DFT results

AM05 predicts that intermetallic Zr₂AgCd [No. 123] has an electronic density of states near the Fermi level (within about 0.2 eV) of 0.924 states/eV per atom and an average electron speed at the Fermi level of 4.239 10⁵ m/s.
MS1 gives Si₄C₃Ge [No. 215] (at 1.5 GPa) an electronic density of states near the Fermi level (within about 0.2 eV) of 0.118 states/eV per atom.
PBEsol gives Zn2Si [Fm-3m] (+2% biaxial strain in the (001) plane) an electronic density of states near the Fermi level (within about 0.2 eV) of 0.222 states/eV per atom, an average electron speed at the Fermi level of 9.885 10⁵ m/s, a total energy per atom referenced to zero strain of 3.838 meV atom⁻¹ and a direction-averaged in-plane stress σ_ip (positive for tension) of 1.531 GPa.
LDA (VWN) gives intermetallic TiAu₂ [No. 139] (+2.4% biaxial strain in the (100) plane) an electronic density of states near the Fermi level (within about 0.2 eV) of 0.746 states/eV per atom, an average electron speed at the Fermi level of 2.064 10⁵ m/s, a spin polarization ratio near the Fermi energy of 10.62 % and a max. atomic spin moment m_s of 0.186 Bohr magnetons.